Calculated properties

## TaCo$_2$Al$_5$(116) (I4/mmm), NSP calculation
r²SCAN results
work function: 4.4 eV

## BaAlSi$_5$O$_2$N$_7$ (P1)
diffusion Monte Carlo on cohesion (with LDA's fixed nodes, against r2SCAN) results
correction by diffusion Monte Carlo to the cohesive energy: 0.06 eV per atom

## In$_2$VTe$_4$ (P-3m1)
r2SCAN+rVV10 results
density: 5.69 g/cm³
energy above competing phases: -5 meV/atom
cohesive energy: 3.38 eV/atom

## BiInTe$_2$(0001) (R-3m)
r2SCAN+rVV10 results
ionization potential: 4.3 eV

## TiVO$_4$ (C222$_1$)
r2SCANh results
computed band gap: 1.4 eV

## Rb$_2$LiAlF$_6$ (Fm-3m)
r²SCAN results
formation energy: -3.4 eV/atom

## BaBi2O4 (C2/m)
r²SCAN results
formation energy: -1.8 eV/atom

## Rb$_2$Mg$_3$H$_8$ (C2/m)
r²SCAN results
mass that the first step gives off as H2: 0.80 %

## K$_3$TeCl (P2$_1$/m)
r2SCAN+rVV10 results
density: 2.40 g/cm³
energy above competing phases: 56 meV/atom
cohesive energy: 2.90 eV/atom

## ScWO4 (P2/c)
derived from the RPA on the spins' coupling (on r2SCAN+U's orbitals) results
lead of the best antiparallel order over parallel spins by the RPA: 21 meV per magnetic atom

## Ca$_3$FeO$_6$ (R-3)
r²SCAN results
volume: 13 Å³/atom

## Ca$_2$Mg(BO$_3$)$_2$ (C2/m)
r²SCAN results
magnetic moment: 0.0 μB/atom